Computed values

At the HSE06+D3 level, monoclinic Ba2Bi2O2Te3 in C2/m shows a computed Eg of 1.69 eV.
According to HSE06, triclinic cesium cadmium telluride Cs3CdTe3 in P-1 has a computed Eg of 1.89 eV.